Simulation summary

Ge3Mo2O12 (P2_1/c, monoclinic) was studied in r²SCAN+rVV10, where its K_0 equals 107 GPa. Within r2SCAN meta-GGA, La2Ni2Zn (Immm) is found to have a K_0 of 74 GPa. CsBa3(CN2)(N3)F4 (P21212) was studied in r²SCAN+rVV10, where its K_0 equals 44 GPa. Within r2SCAN meta-GGA, m-Li2ZrO3 is found to have a K_0 of 110 GPa. Ta3Au (P4mm, tetragonal) was studied in r2SCAN meta-GGA, where its K_0 equals 207 GPa. Zr4W3Re5 (R-3m, rhombohedral) was studied in r2SCAN meta-GGA, where its K_0 equals 249 GPa. Within r²SCAN+rVV10, YCuS2 (Pnma, orthorhombic) is found to have a K_0 of 80 GPa. Within r²SCAN+rVV10, RbLa4Sb3S2 (R3m) is found to have a K_0 of 46 GPa. RbHfAsS (P2_1/m, monoclinic) was studied in r2SCAN meta-GGA, where its K_0 equals 51 GPa. Within r2SCAN meta-GGA, MgAl2Te4 (P-3m1, trigonal) is found to have a K_0 of 21 GPa. Sr2Ca2YbC3P2 (Pnma, orthorhombic) was studied in r2SCAN meta-GGA, where its K_0 equals 57 GPa. Within r²SCAN+rVV10, GdGe16PTe30 (P1) is found to have a K_0 of 19 GPa. D019 YAl3 (P6_3/mmc, hexagonal) was studied in r2SCAN meta-GGA, where its K_0 equals 74 GPa. Within r2SCAN meta-GGA, Pt4AlSnGe2 (Cmc2_1, orthorhombic) is found to have a K_0 of 153 GPa. Within vdW-DF-cx, Ba2As (R-3m, rhombohedral) is found to have a K_0 of 13 GPa. Within r²SCAN+U+rVV10, TlFe(BO3)(NO3) (R3) is found to have a K_0 of 39 GPa. Within r2SCAN meta-GGA, Y2O2(CO3) (Cmcm, orthorhombic) is found to have a K_0 of 139 GPa. Within r2SCAN meta-GGA, Mn4AlB5 (Cmcm) is found to have a K_0 of 156 GPa. Within r2SCAN meta-GGA, Ba6CdNi2W3O18 (P-3m1, trigonal) is found to have a K_0 of 140 GPa. Within r²SCAN+D4, ordered Hf1.5Ti0.5Po (Pmma, orthorhombic) is found to have a K_0 of 45 GPa. La5Ni2Si3 (Cmcm) was studied in r2SCAN meta-GGA, where its K_0 equals 50 GPa. 4H-SnS2 (P6_3mc, hexagonal) was studied in r²SCAN+rVV10, where its K_0 equals 36 GPa. Experiment gives SnS2 (berndtite, P-3m1) a bulk modulus of 29 GPa (single crystal, linear P-V fit to 5 GPa, static compression). Within r²SCAN+rVV10, K2Ir8BeAl5Ge2 (I4/mmm, tetragonal) is found to have a K_0 of 56 GPa. LaPd6ThS8 (Pm-3, cubic) was studied in DFT (PBEsol), where its K_0 equals 120 GPa.